Calculated properties

surface dissociation step CH2OH* + * → HCHO* + H* on Al/Ni-terminated NiAl(110) by optB88-vdW//rev-vdW-DF2 (remark: not checked against measurements) -> ΔE_rxn (species adsorbed separately) -0.51 eV
gas-phase dissociation BMe2(OCH2CF3) → BMe(OCH2CF3) + CH3 by B2GP-PLYP-D3(BJ)//ωB97X-D3(BJ) (remark: not checked against measurements) -> dissociation energy at 0 K 4.33 eV